First-principles data

Formula; Space group; Method; Remark; Result
intermetallic LaAg₂Sn₂; C2/m, #12; r2SCAN; -; "mean Bader basin volume (La) 24.4 Å³; mean Bader basin volume (Ag) 21.7 Å³; mean Bader basin volume (Sn) 27.5 Å³"
Ca₃BiBr₃ (calcium bismuth bromide); Pm3̄m, #221; r2SCAN+rVV10; -; "energy above hull 19 meV/atom; cohesive energy 3.81 eV/atom; density 4.14 g/cm³; formation energy with spin-orbit coupling -1.849 eV/atom"
intermetallic CaSc₂Zn₉; R3̄m, #166; r2SCAN; -; "permittivity at 633 nm (ε1) -6.7; permittivity at 633 nm (ε2) 9.3"
Ni6GeTe2; I4mm; r2SCAN; -; "states at the Fermi level per eV per atom of its element (Ni 3d) 0.59; states at the Fermi level per eV per atom of its element (Ge 4s) 0.024; states at the Fermi level per eV per atom of its element (Ge 4p) 0.28; states at the Fermi level per eV per atom of its element (Te 5s) 0.025; states at the Fermi level per eV per atom of its element (Te 5p) 0.40"
Cs2AuBrF8; Immm; r2SCAN; -; "mean Bader basin volume (Cs) 33.9 Å³; mean Bader basin volume (Au) 16.8 Å³; mean Bader basin volume (Br) 19.7 Å³; mean Bader basin volume (F) 15.3 Å³"
K₆MgO₄ (potassium magnesium oxide); P6₃mc, #186; r2SCAN; -; "electron density of states mass 0.58 m_e; effective density of conduction states at 300 K 1.1e+19 per cm³; distance to the next conduction band 1.52 eV; hole mass 4.1 m_e; hole density of states mass 3.7 m_e; effective density of valence states at 300 K 1.8e+20 per cm³"
Zn₃B₇O₁₃Cl boracite; -; r2SCAN shifted to the HSE06 gap; -; "refractive index at 589 nm (across c) 1.74; refractive index at 589 nm (along c) 1.71"
intermetallic Ba₂Pt₃InSn₄; P4̄m2, #115; r2SCAN; -; states at the Fermi level 0.40 per eV per atom
Cs₂RbNpCl₆ (cesium rubidium neptunium chloride); P2₁/c, #14; r2SCAN+rVV10; -; "nearest neighbours (Np–Cl) 2.73 Å; nearest neighbours (Rb–Cl) 3.15 Å; nearest neighbours (Cs–Cl) 3.45 Å"
Hg₂CdTe₂Se; Cmc2₁, #36; GW (G0W0 from HSE06); -; "calculated least direct gap 0.57 eV; quasiparticle weight at valence top 0.73; quasiparticle weight at conduction bottom 0.76"
KV(HPO₃)₂; Cmc2₁, #36; r2SCAN+U; -; mean spins with what they induce (V) 2 μB
La3IrAu; Cmcm; r2SCAN; elastically unstable; "elastic constant (C44) -4.6 GPa; elastic constant (C55) 10.0 GPa; elastic constant (C66) 25.9 GPa"